Computed values

| Compound | System | Functional | Isotropic hyperfine parameter A_iso of ¹⁴N [MHz] | Nitrogen-14 anisotropic hyperfine parameter (A∥ − a)/2 [MHz] | ¹⁴N nuclear quadrupole coupling constant [MHz] | Quadrupolar asymmetry parameter ηQ | N↑ − N↓ in the atom's Voronoi cell [electrons] | Spin-up minus spin-down s occupation in the atom's PAW sphere [electrons] |
|---|---|---|---|---|---|---|---|---|
| wurtzite AlN | B-N pair (B_Al–Nᵢ), charge 0, spin 1/2, about Cs symmetry, nucleus: N with 1 B at 1.64 Å and 3 Al at 1.91 to 1.95 Å, 2.59 Å from the atom with the most spin, mean of 2 alike | HSE06 | 6.80 | 1.40 | 1.46 | 0.06 | 0.025 | 0.003 |